DFT results

* Nb3W4Mo4 (C2/m): r2SCAN meta-GGA shortest distance between two atoms 2.718 Å
* Cs3ClBr2 (P-3m1), neutral cesium vacancy (V_Cs) (next to 3 Br and 3 Cl), 24-atom cell, from the pure elements: r2SCAN+D3(BJ) defect formation energy 5.61 eV
* (110)-oriented AgAl surface (P4/mmm), 10.1 Å film: r2SCAN+SOC (remark: doubtful: it includes the strain energy of another functional's geometry) surface energy 1.04 J/m2
* SrMgSc2Au4 (R-3m), titanium replacing scandium (Ti_Sc), 1 in 8: HSE12s density of states within about 0.4 eV of the Fermi level 0.509 states/eV per atom